r²SCAN+rVV10 gives the reaction O-H* + MoF6 → O-MoF5* + HF at a full inhibitor layer of ethanol (bound by EtOH + OH* → C2H5O* + H2O; 3.4 per nm²), less one molecule per cell, on amorphous SiO2 film surface with an areal OH density of 4.1/nm² (1.45 nm² of surface per supercell) (remark: one patch of a glass that a learned potential made; the slab has a lower form) a QTAIM charge of the reacting Mo atom at the transition state of 3.19 e and a QTAIM charge of the reacting F atom at the transition state of -0.68 e.